Calculated properties

When WTaNbMo3 (Cmm2) is calculated with r2SCAN meta-GGA, the density of states within about 0.2 eV of the Fermi energy is 0.500 states/eV per atom, the isotropically averaged Drude plasma energy is 6.982 eV and the product of resistivity and electron mean free path, averaged over directions is 8.550 10⁻¹⁶ Ω m².
We ran PBEsol+DMFT on CuIr₂Ag (P4/mmm) and found that its largest screened d-shell local moment in the paramagnetic phase is 0.017 μ_B, its largest unscreened (instantaneous) d-shell local moment is 0.407 μ_B and its quasiparticle mass enhancement is 1.002.
We ran DFT (PBEsol) on AlGaTe₂Se (Cc) and found that its volume per atom is 29.2 Å³ per atom.
We ran DFT (PBEsol) on Hf4Ir4Bi3Sb (P-43m) and found that its E_form is -0.66 eV atom⁻¹.
When AsSI (P2₁/m) is calculated with HSE06+D3, the volume per atom is 29.9 Å³ per atom.
When Zr2Ti2GeSi (P4mm) (-1% biaxial strain in the (001) plane) is calculated with OFR2, the volume per atom is 17.4 Å³ per atom.
When ordered Ba₀.₂₅Ca₀.₇₅Pb₂ (R32) is calculated with PET-MAD-S 1.6 (machine-learned potential), the volume per atom is 37.2 Å³ per atom.
When B19 PtMo is calculated with DFT (PBEsol), the E_form is -0.36 eV atom⁻¹.
When ZnMg₂C₃N₆ (C2/m) is calculated with r2SCAN meta-GGA, the minimum distance from N to its nearest neighbors is 1.224 Å and the longest N–X distance (X = first-shell neighbor) is 1.224 Å.
When Ni₃C (R3̄c) (under biaxial strain of -1% in the (101̄0) plane) is calculated with DFT (PBEsol), the lowest zone-centre optic mode frequency (negative when imaginary) is 134.2 cm-1.
We ran r2SCAN meta-GGA on VCu₃S₃Se (R3m) (under uniaxial strain of +1.5% in the [112̄0] direction, other dimensions fixed) (remark: without LO-TO splitting) and found that its highest optical phonon frequency at Γ is 445 cm-1.
When HgMn3STe3 (Amm2) is calculated with MACE-MPA-0 (machine-learned potential) (remark: not the ground state), the E_form is -0.19 eV atom⁻¹.
When Ca3Zr2TiN6 (C2/m) is calculated with MACE-MPA-0 (machine-learned potential) (remark: without LO-TO splitting), the highest optical phonon frequency at Γ is 601 cm-1.
We ran r²SCANh on LuNaO₂ (I4₁/amd) (in the unit cell of NaYO₂) and found that its computed minimum direct band gap is 5.202 eV.
We ran DFT (PBEsol) on SnPdAu₂ (I4̄m2) (remark: without LO-TO splitting) and found that its highest optical phonon frequency at Γ is 146 cm-1.
When NiVBaP₂ (I4̄m2) (+1.6% (110) biaxial strain, out-of-plane dimension fixed) is calculated with DFT (PBEsol), the density of states within about 0.2 eV of the Fermi energy is 0.440 states/eV per atom, the spin polarization near the Fermi level is 52.17 %, the largest single-site spin moment (m_max) is 0.897 μ_B, the strain energy is 5.486 meV/atom and the mean in-plane stress σ∥ (positive = tensile) is 2.841 GPa.